First-principles data

1. Ti3InAl2 (P4/mmm), (110) facet, film 8.1 angstroms in thickness: LDA work function 4.3 eV
2. PdAuSb2 (P-3m1), (10-10) facet, film 3.7 angstroms in thickness: LDA+SOC work function 5.0 eV
3. potassium hexafluoroplatinate(V), (11-20)-oriented slab, t ≈ 7 Å, outermost F atoms replaced with H: AM05 work function 7.0 eV
4. TiNbGe (P4/nmm), (101) surface, 9.7 Å film: PBEsol work function 3.3 eV
5. TaNb11, (001)-oriented slab, t ≈ 15 Å, outermost Nb atoms replaced with W: r²SCAN work function 4.0 eV
6. Mg4ScZn5 (P4/mmm), (110) facet, film 9.2 angstroms in thickness: HISS work function 3.8 eV
7. Hf5MoN6 (P-62m), (10-10) facet, film 13.8 angstroms in thickness: r2SCAN+SOC work function 3.9 eV
8. AlBiSe, Pb_Bi in a sheet, 1 out of 12: LDA work function 4.3 eV
9. VNiGe (Pnma), (001) facet, film 10.5 angstroms in thickness: r²SCAN work function 4.5 eV
10. TiTa2Ge2 (P4/mbm), (100) facet, film 10.1 angstroms in thickness: r²SCAN work function 4.3 eV
11. GaSnBi (I4mm), (100) facet, film 12.0 angstroms in thickness: PBEsol work function 4.0 eV
12. Nb2VAu2 (I4/mmm), (001) facet, film 15.2 angstroms in thickness: mBEEF work function 4.9 eV
13. Y2CoAl4Ge2 (I4/mmm), (001) facet, film 9.7 angstroms in thickness: r²SCAN work function 2.6 eV
14. Ta5Nb2Ni6, (10-11)-oriented slab, roughly 8 angstroms thick, using the ordered phase's crystallographic axes, outermost niobium atoms replaced by molybdenum: HISS work function 4.5 eV
15. La5P4As, (001)-oriented slab, slab thickness ca. 11 Å, Miller indices {110} referred to the underlying cubic lattice: HSE06 work function 3.3 eV
16. TeAsCl, neutral As-on-Te antisite in a sheet, 36-atom cell: PBEsol (remark: doubtful) work function 6.7 eV
17. V6Mo (R-3), (11-20) facet, film 5.6 angstroms in thickness: SCAN+rVV10 work function 4.3 eV
18. Ag8Zn2Ga, (001)-oriented slab, roughly 12 angstroms thick, using the ordered phase's crystallographic axes, outermost silver atoms replaced by magnesium: PBEsol work function 3.6 eV
19. MnPtGe (P-6m2), (11-20) facet, film 10.6 angstroms in thickness: r²SCAN work function 4.6 eV
20. RbMnSe2 (I-4m2), (100) facet, film 3.9 angstroms in thickness: PBEsol work function 4.4 eV
21. La2C2O (C2/c), (010) facet, film 8.6 angstroms in thickness: PBEsol work function 2.3 eV
22. TiV2Cr (P4/mmm), (110) facet, film 6.2 angstroms in thickness: HSE06 work function 4.7 eV
23. PtTa2Se6, Sn substituting for Ta in a sheet, 1 in 6: r2SCAN-L (remark: doubtful) work function 5.4 eV
24. Ca2HgSn (Fm-3m), (110) facet, film 13.3 angstroms in thickness: PBEsol (remark: doubtful) work function 3.4 eV
25. Zr2Ge (P4/nmm), (001) facet, film 7.7 angstroms in thickness: BEEF-vdW work function 3.3 eV
26. lanthanum platinum borocarbide (I4/mmm), (100) facet, film 3.8 angstroms in thickness: PBEsol work function 4.1 eV
27. palladium diselenide, (11-20)-oriented slab, t ≈ 8 Å, outermost Pd atoms replaced with Pt: r²SCAN work function 5.0 eV
28. VPd2Ag (P4/mmm), (110) facet, film 9.8 angstroms in thickness: PBEsol work function 4.6 eV
29. BaNiSb (P2_13), (001) facet, film 13.6 angstroms in thickness: MS0 work function 3.0 eV
30. Zr3ZnO (Cmcm), (110) facet, film 12.9 angstroms in thickness: PBEsol work function 3.5 eV
31. SrMgAg, (100)-oriented slab, roughly 8 angstroms thick, using the ordered phase's crystallographic axes, outermost silver atoms replaced by gold: r²SCAN work function 3.4 eV
32. Ta2NbP, (010) film, about 14 Å thick (on the ordered crystal's own axes), with Mo for the outermost Nb: LDA work function 4.4 eV